{"formula": "AgGeNO", "sg": "Pmc21", "xc": "DFT (PBEsol)", "calculated band gap [eV]": 0.68}
{"formula": "Hg2Cd4S3Se3", "sg": "P3m1", "xc": "DFT (PBEsol)", "heat of formation [eV per atom]": -0.46}